Simulation summary

Zr3C in Immm | GGA-PBEsol | lowest q = 0 optical phonon frequency ν_opt (minus sign if imaginary) 143.0 1/cm